3C-SiC (F-43m), Ni on C's site, neutral, 1e20 defects/cm³
functional: HSE06 (partly with r²SCAN force constants) + T-matrix and Boltzmann transport
remark: the same calculation in r2SCAN missed its lab check; from a small supercell, whose images affect the defect strongly
mean defect scattering rate of 2 THz phonons: 8.4 ns⁻¹
mean defect scattering rate of 3 THz phonons: 360 ns⁻¹
mean defect scattering rate of 4 THz phonons: 470 ns⁻¹
mean defect scattering rate of 6 THz phonons: 230 ns⁻¹
mean defect scattering rate of 8 THz phonons: 170 ns⁻¹
mean defect scattering rate of 12 THz phonons: 150 ns⁻¹

C (Fd-3m), vacancy of C next to a vacancy of C, charge 0, spin 1, about C2 symmetry, nucleus: C with 3 C at 1.50 to 1.51 Å, 2.64 Å from the atom with the most spin, mean of 2 alike
functional: r²SCAN on HSE06 geometries
remark: the ground state is unsure; may be spin-contaminated; in a test radical the isotropic part was over 25% off the all-electron value
isotropic ¹³C hyperfine coupling constant: -52.7 MHz
axial component b of the carbon-13 hyperfine tensor (A∥ = a + 2b): -16.0 MHz

Ge(100)-(2×1):H with one H per dimer atom, etch step F2(g) → F (on a further Ge) + F (on the site's own Ge), with none of the surface's bonds parted (the first reaction of F2 near the Ge-Ge back bond of (*Ge)2GeF2; once the site has reacted with 1 HF), 1.28 nm² cell
functional: r²SCAN+rVV10
remark: its k-points omit Γ, so the gap may be too wide
slab HOMO energy vs. vacuum before the reaction step: -5.26 eV
lowest unoccupied orbital energy of the initial slab on the absolute vacuum scale: -3.79 eV

SiF3⁻ formation through loss of neutral GeH3 in DEA to gaseous Si(GeH3)F3
functional: ωB97M-V//ωB97X-D3(BJ)
remark: not checked against measurements
0 K thermochemical threshold energy: 0.87 eV